When MgAgCl3 (space group P-31m) is calculated with evGW0@r2SCAN, the calculated smallest direct gap is 5.771 eV.

We ran PET-OMat-S (machine-learned potential) on FeAl₂Si (space group P6₃/mmc, hexagonal) and found that its volume is 13.4 Å³ per atom.

When Al₂B₂SbAs₃ (space group Cm, monoclinic) is calculated with PBEsol, the calculated band gap is 0.00 eV.

When calcium aluminum silicon nitride (CaAlSiN₃) (space group P2₁, monoclinic) is calculated with PET-MAD-S 1.6 (machine-learned potential), the bulk modulus is 172 GPa.

We ran MACE-MPA-0 (machine-learned potential) on Sr₂AuAs (space group R3m, rhombohedral) and found that its formation energy is -0.90 eV per atom.

When Co₃Zn (space group P6̄m2, hexagonal) is calculated with HSE06, the formation energy is -0.06 eV per atom.

We ran GAM on In₅AlP₄Sb₂ (space group P3m1, trigonal) and found that its formation energy is 0.06 eV per atom.

We ran rev-vdW-DF2 on In₆AsSb₅ (space group Pmm2, orthorhombic) (remark: doubtful: it includes the strain energy of another functional's geometry) and found that its formation energy is -0.07 eV per atom.

We ran r2SCAN+SOC on AuTe2S (space group Cm) and found that its formation energy is 0.02 eV per atom.

When FeGaGe (space group F4̄3m, cubic) is calculated with SevenNet-l3i5 (machine-learned potential), the shear modulus (Hill average) is 6.41 GPa, the Young's modulus (Hill average) is 18.70 GPa, the elastic constant C11 is 78.93 GPa, the elastic constant C12 is 72.09 GPa, the elastic constant C44 is 9.75 GPa and the Poisson's ratio (Hill average) is 0.458.

We ran DD-r2SCANH on Cs₂CaI₄ (space group I4/mmm, tetragonal) (+0.8% equibiaxial strain in (001)) and found that its calculated smallest direct gap is 6.435 eV.

We ran CAM-B3LYP+SOC on LaSc5O9 (space group Cm) (-2.4% uniaxial strain along [010]) and found that its calculated smallest direct gap is 8.089 eV.

When Ba₂YAlO₅ (space group Imma, orthorhombic) is calculated with LDA, the electron effective mass is 0.54 electron masses.

When AuF3 (space group P6322) is calculated with MACE-MPA-0 (machine-learned potential), the volume is 15.7 Å³ per atom.

We ran r²SCAN on K₄H₂ClBr (space group P2/m, monoclinic) ((001)-plane biaxial strain: +3%, cell clamped out of plane) and found that its energy relative to the unstrained cell is 5.113 meV/atom and its mean in-plane stress, positive in tension is 0.902 GPa.

We ran LDA on In₂GaAlN₄ (space group P4̄2m, tetragonal) and found that its calculated smallest direct gap is 0.809 eV.